| Formula | Space group | Case | Functional | Isotropic ¹¹B hyperfine coupling a [MHz] | Axial ¹¹B hyperfine coupling b (A∥ = a + 2b) [MHz] | Quadrupole coupling eQVzz/h of ¹¹B [MHz] | Net spin on the atom (in its Voronoi cell) [electrons] |
|---|---|---|---|---|---|---|---|
| h-BN | P6$_3$/mmc | O$_{N}$-O$_{N}$, at the measured lattice, charge +1, spin 1/2, about Cs symmetry, nucleus: B with 1 N at 1.46 Å and 2 O at 1.56 Å, with the most spin | DD-PBE0 on HSE06 geometries | 526 | 38.7 | -2.70 | 0.682 |